DFT results

PBEsol with a finer k-mesh on r²SCAN+rVV10 geometries run on shorted metal-ferroelectric-metal structure of Pca2_1 ZrO2(001) with B-terminated ZrB2(0001) as top and bottom electrodes, 8 cation planes thick, AlB2-type ZrB2 strained to fit the film, abrupt single-domain model, polarization counted from cubic fluorite (remark: the same calculation in HSE06 missed its lab check) finished: electron barrier (interface that the polarization points away from) = 1.48 eV, electron barrier (interface that the polarization points toward) = 1.60 eV, hole barrier (interface that the polarization points away from) = 2.41 eV, hole barrier (interface that the polarization points toward) = 2.29 eV
r²SCAN+rVV10 run on a shorted capacitor of polar (Pca21) HfO2 (001) between V-ended VN(111) electrodes, 8 cation planes thick, rock-salt VN strained to fit the film, abrupt single-domain model, polarization counted from cubic fluorite (remark: the same calculation in HSE06 missed its lab check) finished: electron barrier (interface that the polarization points away from) = 1.52 eV, electron barrier (interface that the polarization points toward) = 1.85 eV, hole barrier (interface that the polarization points away from) = 3.47 eV, hole barrier (interface that the polarization points toward) = 3.14 eV
LDA on r²SCAN+rVV10 geometries run on a shorted capacitor of polar (Pca21) HfO2 (111) between W-ended WN(0001) electrodes, 6 cation planes thick, NiAs-type WN strained to fit the film, abrupt single-domain model, polarization counted from cubic fluorite (remark: the same calculation in HSE06 missed its lab check; the electrode is strained by up to 5.0%) finished: electron barrier (interface that the polarization points away from) = 1.31 eV, electron barrier (interface that the polarization points toward) = 1.96 eV, hole barrier (interface that the polarization points away from) = 2.97 eV, hole barrier (interface that the polarization points toward) = 2.31 eV
PBEsol with a finer k-mesh on r²SCAN+rVV10 geometries run on a shorted capacitor of tetragonal (P4mm) BaTiO3 (001) between Rh-ended RhAl(001) electrodes, 17 cation planes thick, ending in BaO, CsCl-type RhAl strained to fit the film, abrupt single-domain model (remark: the same calculation in HSE06 missed its lab check; the electrode is strained by up to 5.7%) finished: electron barrier (interface that the polarization points away from) = 0.31 eV, electron barrier (interface that the polarization points toward) = 0.43 eV, hole barrier (interface that the polarization points away from) = 1.51 eV, hole barrier (interface that the polarization points toward) = 1.40 eV
PBEsol with a finer k-mesh on r²SCAN+rVV10 geometries run on tetragonal PbTiO3(001) thin film (space group P4mm) with platinum (001) top and bottom electrodes shorted together, 17 cation planes thick, ending in TiO2, fcc Pt strained to fit the film, abrupt single-domain model, with Hf in place of all the outermost cations at its top interface, polarized away from the top interface (remark: the same calculation in HSE06 missed its lab check) finished: electron barrier (interface that the polarization points away from) = 0.44 eV, electron barrier (interface that the polarization points toward) = 0.34 eV, hole barrier (interface that the polarization points away from) = 1.26 eV, hole barrier (interface that the polarization points toward) = 1.36 eV
RPBE on r²SCAN+rVV10 geometries run on a shorted capacitor of polar (Pca21) Hf0.5Zr0.5O2 (111) between Ru(0001) electrodes, 6 cation planes thick, ordered alloy, hcp Ru strained to fit the film, abrupt single-domain model, polarization counted from cubic fluorite, with 1/2 O removed and 1/2 N added for each outermost cation at its top interface, polarized toward the top interface (remark: the same calculation in HSE06 missed its lab check) finished: electron barrier (interface that the polarization points away from) = 1.59 eV, electron barrier (interface that the polarization points toward) = 1.46 eV, hole barrier (interface that the polarization points away from) = 2.54 eV, hole barrier (interface that the polarization points toward) = 2.68 eV
r²SCAN+rVV10 run on shorted metal-ferroelectric-metal structure of Pca2_1 Hf0.5Zr0.5O2(001) with Ti-terminated TiN(111) as top and bottom electrodes, 8 cation planes thick, ordered alloy, rock-salt TiN strained to fit the film, abrupt single-domain model, polarization counted from cubic fluorite, with 1/2 O removed for each outermost cation at its top interface, polarized toward the top interface (remark: the same calculation in HSE06 missed its lab check; the film became distorted at an interface) finished: electron barrier (interface that the polarization points away from) = 0.85 eV, electron barrier (interface that the polarization points toward) = 0.64 eV, hole barrier (interface that the polarization points away from) = 3.73 eV, hole barrier (interface that the polarization points toward) = 3.95 eV
HSE06 band edges on the r²SCAN+rVV10 line-up run on Pt(111)/wz-Ga0.67Sc0.33N(0001)/Pt(111) heterostructure under short-circuit conditions, 8 cation planes thick, ordered alloy with zigzag chains of the rarer cation, fcc Pt strained to fit the film, abrupt single-domain model (remark: this method missed its lab check) finished: electron barrier (interface that the polarization points away from) = 2.46 eV, electron barrier (interface that the polarization points toward) = 2.73 eV, hole barrier (interface that the polarization points away from) = 1.87 eV, hole barrier (interface that the polarization points toward) = 1.60 eV
TASK on r²SCAN+rVV10 geometries run on Mo(110)/wz-AlN(0001)/Mo(110) heterostructure under short-circuit conditions, 8 cation planes thick, bcc Mo strained to fit the film, abrupt single-domain model (remark: the same calculation in HSE06 missed its lab check) finished: electron barrier (interface that the polarization points away from) = 3.03 eV, electron barrier (interface that the polarization points toward) = 3.70 eV, hole barrier (interface that the polarization points away from) = 3.00 eV, hole barrier (interface that the polarization points toward) = 2.32 eV
RPBE on r²SCAN+rVV10 geometries run on short-circuited metal-insulator-metal stack of hexagonal wurtzite Al0.67Sc0.33N(0001) with SrO-terminated SrMoO3(001) on both sides, 8 cation planes thick, ordered alloy with zigzag chains of the rarer cation, cubic perovskite SrMoO3 strained to fit the film, abrupt single-domain model (remark: the same calculation in HSE06 missed its lab check; an electrode reconstructed; sensitive to spin; carriers spilled into the film in r2SCAN+rVV10, so barriers and fields reflect a pinned band edge, not the interface) finished: electron barrier (interface that the polarization points away from) = 1.66 eV, electron barrier (interface that the polarization points toward) = -0.83 eV, hole barrier (interface that the polarization points away from) = 0.27 eV, hole barrier (interface that the polarization points toward) = 2.76 eV
LDA on r²SCAN+rVV10 geometries run on tetragonal KNbO3(001) thin film (space group P4mm) with gold (001) top and bottom electrodes shorted together, 17 cation planes thick, ending in KO, fcc Au strained to fit the film, abrupt single-domain model (remark: the same calculation in HSE06 missed its lab check; a band edge is near the Fermi level in r2SCAN+rVV10, so carriers may spill into the film) finished: electron barrier (interface that the polarization points away from) = 1.46 eV, electron barrier (interface that the polarization points toward) = 1.10 eV, hole barrier (interface that the polarization points away from) = 0.07 eV, hole barrier (interface that the polarization points toward) = 0.43 eV
PBEsol with a finer k-mesh on r²SCAN+rVV10 geometries run on w-AlN(0001) parallel-plate capacitor (TiN(110) plates, shorted, V = 0), 8 cation planes thick, rock-salt TiN strained to fit the film, abrupt single-domain model (remark: the same calculation in HSE06 missed its lab check; the electrode is strained by up to 6.0%) finished: electron barrier (interface that the polarization points away from) = 3.07 eV, electron barrier (interface that the polarization points toward) = 1.68 eV, hole barrier (interface that the polarization points away from) = 1.11 eV, hole barrier (interface that the polarization points toward) = 2.50 eV
self-consistent HSE06 on r²SCAN+rVV10 geometries run on short-circuited Re/wz-Al0.67Sc0.33N/Re heterostructure with all layers (0001)-oriented, 8 cation planes thick, ordered alloy with zigzag chains of the rarer cation, hcp Re strained to fit the film, abrupt single-domain model (remark: the same calculation in HSE06 missed its lab check; a hybrid is unreliable in the metal) finished: electron barrier (interface that the polarization points away from) = 1.64 eV, electron barrier (interface that the polarization points toward) = 1.66 eV, hole barrier (interface that the polarization points away from) = 2.60 eV, hole barrier (interface that the polarization points toward) = 2.58 eV
HSE06 band edges on the r²SCAN+rVV10 line-up run on short-circuited LaNiO3(001)/ZrO2(001)/LaNiO3(001) capacitor with a polar Pca2_1 film and LaO-terminated electrodes, 8 cation planes thick, cubic perovskite LaNiO3 strained to fit the film, abrupt single-domain model, polarization counted from cubic fluorite (remark: this method missed its lab check; the electrode is strained by up to 5.7%; an electrode reconstructed) finished: electron barrier (interface that the polarization points away from) = 3.10 eV, electron barrier (interface that the polarization points toward) = 2.79 eV, hole barrier (interface that the polarization points away from) = 2.40 eV, hole barrier (interface that the polarization points toward) = 2.72 eV
r²SCAN+rVV10 run on a shorted capacitor of tetragonal (P4mm) BaTiO3 (001) between Pt(001) electrodes, 17 cation planes thick, ending in BaO, fcc Pt strained to fit the film, abrupt single-domain model (remark: the same calculation in HSE06 missed its lab check) finished: electron barrier (interface that the polarization points away from) = 0.60 eV, electron barrier (interface that the polarization points toward) = 1.06 eV, hole barrier (interface that the polarization points away from) = 1.63 eV, hole barrier (interface that the polarization points toward) = 1.18 eV
PBEsol on r²SCAN+rVV10 geometries run on shorted Al0.67Sc0.33N thin-film capacitor (wurtzite structure, (0001) orientation) with TiB2(0001) electrodes terminated by boron, 8 cation planes thick, ordered alloy with zigzag chains of the rarer cation, AlB2-type TiB2 strained to fit the film, abrupt single-domain model (remark: the same calculation in HSE06 missed its lab check; the electrode is strained by up to 6.8%; an electrode reconstructed) finished: electron barrier (interface that the polarization points away from) = 1.05 eV, electron barrier (interface that the polarization points toward) = 2.35 eV, hole barrier (interface that the polarization points away from) = 1.97 eV, hole barrier (interface that the polarization points toward) = 0.66 eV